* Bi2RuFeO6 [R3], -1.2% equibiaxial strain in (0001): DFT (PBEsol) lattice constant a 5.550 Å, cell length c 13.61 Å, ρ 9.207 g/cc, average nearest-neighbor distance ⟨dNN⟩ 2.060 Å, shortest Bi–neighbor distance in the first coordination shell 2.330 Å, largest Bi–ligand distance in the first coordination shell 2.406 Å
* Zn3SO2 [Cmc21], +1.5% equibiaxial strain in (001): DFT (PBEsol) theoretical band gap Eg 1.10 eV
* L10 PtZn: PW91+SOC theoretical band gap Eg 0.00 eV
* ScInN2 [R-3m]: SevenNet-l3i5 (machine-learned potential) lowest Γ-point phonon frequency excluding acoustic modes (imaginary reported as negative) 130.8 cm-1